Calculated properties

formula; space group; case; theory; result
InGaN2; R3m; neutral N vacancy (next to 1 Ga and 3 In), 28-atom cell, from the pure elements; GGA-PBEsol; defect formation enthalpy ΔH_f 1.45 eV
hafnium dioxide; -; (001) film, approximately 8 Å thick, with Zr on the outermost Hf sites; RPBE; valence band maximum below the vacuum level 4.89 eV
Zr4CN3; #12; N_i^{0} center, supercell of 32 atoms; r²SCAN; maximum displacement of a host atom from its unrelaxed position 0.580 Å
In3GaP4; Amm2; -; MACE-MPA-0 (machine-learned potential); incompressibility 69 GPa